Computed values

Formula & Case & Functional & Result \\
\hline
second intermediate in the aqueous cleavage of the In-O bond of In(OH)2(H2O)-OSi(OH)3 (a cluster model of a silicate of In) by HCl & 3 further explicit waters, etchant at 1 mol/L, its parts already together, a path on which the metal first binds the new group; at this point: with the bond whole and a new group other than water on the metal & ωB97M-V/SMD//B3LYP-D4 & In-O Wiberg bond order (bond to the leaving group) 0.23; intrinsic atomic orbital charge on the central In 1.45 e; intrinsic atomic orbital charge on the leaving O -0.88 e; In-Cl Wiberg bond order (new bond) 0.64 \\
third transition state in the aqueous cleavage of the In-O bond of In(OH)2(H2O)-OSi(OH)3 (a cluster model of a silicate of In) by F⁻ & 3 further explicit waters, etchant at 1 mol/L, a path on which the metal first binds the new group; at this point: In-O breaks & ωB97M-V/SMD//B3LYP-D4 & In-O Wiberg bond order (bond to the leaving group) 0.13 \\